[transition-state theory on r2SCAN+rVV10] a single Cu adatom on W(110) with Bi in a quarter of its top layer (remark: not checked against measurements; the adatom is metastable, as it's lower once it enters or rearranges the surface; the added element's arrangement is assumed): rate per path of hopping in the easiest direction (25 °C) = 0.018 s⁻¹, rate per path of hopping in the easiest direction (100 °C) = 15 s⁻¹, rate per path of hopping in the easiest direction (250 °C) = 32000 s⁻¹, rate per path of hopping in the easiest direction (400 °C) = 2.3e+06 s⁻¹
[transition-state theory on PBEsol with r2SCAN+rVV10's prefactor] a single W adatom on Ru(0001) under 1.5% of biaxial tension (remark: not checked against measurements): rate per path of hopping in the easiest direction (25 °C) = 75 s⁻¹, rate per path of hopping in the easiest direction (100 °C) = 9600 s⁻¹, rate per path of hopping in the easiest direction (250 °C) = 2.4e+06 s⁻¹, rate per path of hopping in the easiest direction (400 °C) = 5.3e+07 s⁻¹